Computed values

| formula | symmetry | system | functional | remark | K0 [GPa] | experimental value |
|---|---|---|---|---|---|---|
| LaHfP2 | R-3m | - | GGA-PBEsol | - | 113 | - |
| rock salt germanium(II) sulfide | Fm-3m | at 2 GPa | DFT-LDA | doubtful | 85 | GeS (alpha-SnS type, Pnma) at ambient pressure: bulk modulus = 40.7 GPa |
| CoPdNi3 | Imm2 | - | MACE-MPA-0 (machine-learned potential) | - | 197 | - |
| Cs2CeI6 | P-3m1 | - | r²SCAN | - | 10 | - |
| Mg2ZrPbO6 | R3 | - | r²SCAN | - | 149 | - |
| Nb4MnRu | Pmma | - | MACE-MPA-0 (machine-learned potential) | - | 216 | - |
| WNi2 | I4/mmm | on the lattice of NbNi2 | HSE | - | 208 | - |
| TiRu3 | Pm-3m | - | r²SCAN | - | 268 | - |
| Ru2Ir2Co | R3m | - | MACE-MPA-0 (machine-learned potential) | - | 310 | - |
| TiGeO4 | I-4 | - | MACE-MPA-0 (machine-learned potential) | - | 17 | - |
| Sr3Bi2S4Te2 | R-3m | - | r2SCAN+D3(BJ) | - | 38 | - |
| Co3Pt7 | C2/m | - | EAM (force field) | - | 274 | - |
| In5N3As2 | R3m | - | MACE-MPA-0 (machine-learned potential) | - | 75 | - |
| Pb2BO3Br | P321 | - | AM05 | - | 28 | - |
| TlSiP | R3m | - | GGA-PBEsol | - | 64 | - |
| AlRuNi2C | P4/mmm | - | HSE | - | 244 | - |
| Ta | Fd-3m | - | BLYP | - | 189 | Ta (bcc, Im-3m): bulk modulus = 194 GPa (ultrasonic) |
| UPdAs2 | P4/nmm | - | PET-OMat-S (machine-learned potential) | - | 110 | - |
| Ca2SF2 | P-3m1 | - | DFT-LDA | - | 82 | - |
| Sr2TeBr2 | R-3m | - | MACE-MPA-0+D3(BJ) (machine-learned potential) | - | 14 | - |
| GdYIn2Al4 | P4/mmm | - | r²SCAN | - | 71 | - |
| ordered Ga0.2Al0.8Sb | I-4m2 | - | MACE-MPA-0 (machine-learned potential) | - | 53 | - |
| Ba2SrCaP2O | Cmme | - | SevenNet-0 (machine-learned potential) | - | 49 | - |
| Au9Li | Pmmm | - | r²SCAN | - | 134 | - |